First-principles data

We ran rev-vdW-DF2 on Si-terminated tetragonal WSi$_2$(112) with Ga substituted for one first-layer Si atom and found that its vertical position of Ga above the clean surface's outermost atoms is 0.13 Å, its Ga offset from the lattice site is 0.15 Å, its shortest d(Ga–W) is 2.60 Å, its shortest d(Ga–Si) is 2.64 Å, its net charge on gallium (Bader partitioning) is 0.21 e and its maximum host-atom displacement is 0.10 Å.